[r²SCAN] Pd2S2SeTe in P1, #1: cell volume per atom = 23.0 A^3/atom
[PBEsol] HfN2Zn in I4_1/amd, #141: cell volume per atom = 11.1 A^3/atom
[rev-vdW-DF2] Ni2Pb3Se5 in Cmmm, #65: cell volume per atom = 24.0 A^3/atom
[r²SCAN] As2CdGaPd10 in Pmmm, #47, -1% biaxial strain in the (100) plane: cell volume per atom = 15.7 A^3/atom
[HSE06] Ag5In4Ni in C2/m, #12, -1.2% biaxial strain in the (001) plane: cell volume per atom = 20.6 A^3/atom
[PBEsol] Cr5Nb3 in Cmmm, #65: cell volume per atom = 13.6 A^3/atom
[r²SCAN] Cu3Fe6Ni2Pd in P4/mmm, #123: cell volume per atom = 11.9 A^3/atom
[MACE-MPA-0 (machine-learned potential)] Co2PdSe4 in P1, #1, P1 order: cell volume per atom = 17.8 A^3/atom